crystal, symmetry, theory, f-electron excitation energy to the unoccupied bands in the Hubbard-I approximation [eV]
Yb2Ge, "Fm-3m, No. 225", DFT-PBEsol, 0.5
YbRhH3, "Pm-3m, No. 221", DFT-PBEsol, 0.7
Yb3Rh3Ga8, "Immm, No. 71", DFT-PBEsol, 6.0
YbF2, P-62m, DFT-PBEsol, 3.2
Tm3ScTe6, "C2/m, No. 12", DFT-PBEsol, 5.8
RbSmTe2, "R-3m, No. 166", DFT-PBEsol, 6.6
Dy2Sc3S6, "C2/m, No. 12", DFT-PBEsol, 4.8
Nd2Ti3O9, "C2/m, No. 12", DFT-PBEsol, 6.6